{"compound": "Ru2Al3", "space_group": "I4/mmm", "system": "Mo substituting for Ru, 1 in 10", "method": "SevenNet-0 (machine-learned potential)", "substitutional energy [eV]": 0.88}
{"compound": "BiSr4Te2Br (100) surface", "space_group": "I4/mmm", "system": "16.4 Å thick film", "method": "AM05", "calculated minimum direct band gap [eV]": 1.335}
{"compound": "Ni3Pt3Mo (0001) surface", "space_group": "P6_3/m", "system": "4.3 Å thick film", "method": "DFT (r2SCAN)", "DOS within ~0.2 eV of EF [states/eV per atom]": 1.122}
{"compound": "AlPbPt6", "space_group": "P4/mmm", "method": "DFT (r2SCAN)", "power reflection coefficient at 589 nm [%]": 62.02, "n(589 nm)": 4.550, "extinction coefficient at 589 nm": 4.138, "n(193 nm)": 1.715, "extinction coefficient at 193 nm": 1.942}
{"compound": "Mg3Pd", "space_group": "P63/mmc", "system": "(11-20) surface, 9.2 Å film", "method": "DFT-PBEsol", "remark": "doubtful", "DOS within ~0.2 eV of EF [states/eV per atom]": 0.516}
{"compound": "Sn2Ge6S4Te3Se", "space_group": "Cm", "method": "DFT-PBEsol", "energy relative to the composition-weighted average of SnGe3S2Se2 and SnGe3S2Te2 in their R3m forms [meV atom⁻¹]": 2.936}
{"compound": "Ta5TiC5Si", "space_group": "Cm", "system": "neutral C interstitial, 36-atom cell", "method": "DFT (r2SCAN)", "remark": "doubtful: the result may have an error that comes from the set-up or the analysis", "greatest distance moved by any host atom [Å]": 2.121}
{"compound": "AuPtTi", "space_group": "I4mm", "method": "DFT-PBEsol", "remark": "without LO-TO splitting", "top zone-centre optical mode [1/cm]": 225}